Compound, System, Functional, Remark, Result
reaction Ir(EtCp)(CO)2* → Ir(CO)2* + (EtCp)* on Ir(111) precovered with 1.9 (EtCp) per nm², surface cell area 1.61 nm², harmonic transition-state theory on rev-vdW-DF2, "this method missed its lab check on clean surfaces' barriers; an adsorbate's ring lies on the surface, and has nearly left its metal; the barrier may be too high, as the path starts above the reactants' lowest state; may be too fast, as any rise to the separated fragments isn't counted", log₁₀ of the forward rate constant kf (s⁻¹) at 200 °C 5.9; log₁₀ of the forward rate constant kf (s⁻¹) at 300 °C 7.3; log₁₀ of the forward rate constant kf (s⁻¹) at 400 °C 8.2
the reaction N2H4* → 2 NH2* on Rh(111) precovered with 11.9 F per nm², 1.01 nm² cell, harmonic transition-state theory on rev-vdW-DF2, this method missed its lab check on clean surfaces' barriers, log₁₀ of the forward rate constant kf (s⁻¹) at 200 °C -8.3; log₁₀ of the forward rate constant kf (s⁻¹) at 300 °C -4.5; log₁₀ of the forward rate constant kf (s⁻¹) at 400 °C -1.8
reaction Ru(hfac)2(CO)2* + O* → Ru(CF3C(O)CC(CF3)O)(hfac)(CO)2* + OH* on Ru(0001) precovered with 5.0 O per nm², "1.59 nm² cell, hfac: hexafluoroacetylacetonate", harmonic transition-state theory on r2SCAN+rVV10//rev-vdW-DF2, "the same calculation in rev-vdW-DF2 missed its lab check on clean surfaces' barriers; may be too fast, as any rise to the separated fragments isn't counted", "log10 k_fwd (s⁻¹ per site, unit coverages) at 200 °C -8.1; log10 k_fwd (s⁻¹ per site, unit coverages) at 300 °C -4.3; log10 k_fwd (s⁻¹ per site, unit coverages) at 400 °C -1.7"
reaction Mo((CH3)3CN)2Cl2* → Mo(CH3C(CH2)(CH3)N)((CH3)3CN)Cl2* + H* on Mo(110) precovered with 3.4 C2H5 per nm², surface cell area 1.75 nm², harmonic transition-state theory on optB88-vdW//rev-vdW-DF2, "the same calculation in rev-vdW-DF2 missed its lab check on clean surfaces' barriers; it may split as it lands; may be too fast, as any rise to the separated fragments isn't counted", log₁₀ of the forward rate constant kf (s⁻¹) at 200 °C 4.5; log₁₀ of the forward rate constant kf (s⁻¹) at 300 °C 5.9; log₁₀ of the forward rate constant kf (s⁻¹) at 400 °C 6.8